DFT results

With r2SCAN meta-GGA, we obtain for strontium palladium oxide (Sr4PdO5) (I4/m) a mass per unit volume of 5.62 g/cm³, an E_compound − E_competing phases of 173 meV/atom and an E_coh per atom of 4.94 eV per atom.

With r²SCAN+rVV10, we obtain for KSiB3 (R-3m) a mass per unit volume of 2.59 g/cm³, an E_compound − E_competing phases of -1 meV/atom and an E_coh per atom of 5.03 eV per atom.

Calculations on ScCo3B2 (P6/mmm) (no spin) with r2SCAN meta-GGA yield a mass per unit volume of 6.72 g/cm³, an E_coh per atom of 5.55 eV per atom and a total DOS at the Fermi energy of 0.497 per eV per atom.

Calculations on Ca3Ni20As6 (Fm-3m) with r2SCAN meta-GGA yield a mass per unit volume of 7.56 g/cm³, an E_coh per atom of 4.23 eV per atom and a total DOS at the Fermi energy of 0.307 per eV per atom.

With r2SCAN meta-GGA, we obtain for thorium iron iridium boride (Th2FeIr5B2) (P4/mbm) a mass per unit volume of 16.06 g/cm³, an E_compound − E_competing phases of 204 meV/atom, an E_coh per atom of 7.02 eV per atom and a total DOS at the Fermi energy of 0.38 per eV per atom.

With r2SCAN meta-GGA, we obtain for molybdenum cobalt germanide (MoCoGe) (F-43m) a mass per unit volume of 8.60 g/cm³, an E_compound − E_competing phases of 124 meV/atom, an E_coh per atom of 4.72 eV per atom and a total DOS at the Fermi energy of 1.06 per eV per atom.

Calculations on Sc6Rb2Se6S3 (P-31m) with r2SCAN meta-GGA yield a mass per unit volume of 3.90 g/cm³, an E_compound − E_competing phases of 51 meV/atom, an E_coh per atom of 4.87 eV per atom and a total DOS at the Fermi energy of 0.30 per eV per atom.

Calculations on Hg4Cu11Ge5Te20 (I-42m) with r2SCAN meta-GGA yield a mass per unit volume of 6.51 g/cm³, an E_compound − E_competing phases of 5 meV/atom, an E_coh per atom of 2.88 eV per atom and a total DOS at the Fermi energy of 0.16 per eV per atom.

Calculations on the Fe-Co-Pt compound Fe4Co3Pt (Im-3m) with r2SCAN meta-GGA yield a mass per unit volume of 10.10 g/cm³, an E_coh per atom of 4.99 eV per atom and a total DOS at the Fermi energy of 0.796 per eV per atom.

With r2SCAN meta-GGA, we obtain for the Mn-Fe-Ga compound Mn3Fe3Ga2 (Pmmm) a mass per unit volume of 7.50 g/cm³, an E_compound − E_competing phases of 35 meV/atom, an E_coh per atom of 3.78 eV per atom and a total DOS at the Fermi energy of 0.40 per eV per atom.

Calculations on barium magnesium silicide (BaMg4Si2) (P4_2/mnm) with r2SCAN meta-GGA yield a mass per unit volume of 2.90 g/cm³, an E_compound − E_competing phases of 54 meV/atom, an E_coh per atom of 2.85 eV per atom and a total DOS at the Fermi energy of 0.35 per eV per atom.

With r²SCAN+rVV10, we obtain for actinium osmium nitride (Ac2OsN3) (Immm) a mass per unit volume of 11.27 g/cm³, an E_compound − E_competing phases of -33 meV/atom, an E_coh per atom of 6.13 eV per atom and a total DOS at the Fermi energy of 0.39 per eV per atom.